O on N's site next to Zn on Al's site in wurtzite AlN (P63mc) (charge +1, spin 1/2, about Cs symmetry, nucleus: Al with 4 N at 1.87 to 1.91 Å, 1.91 Å from the atom with the most spin, mean of 2 alike) was studied in DD-PBE0 on HSE06 geometries, where its e²qQ/h of ²⁷Al equals 4.60 MHz and its spin-up minus spin-down electron count in the atom's Voronoi cell equals -0.004 electrons.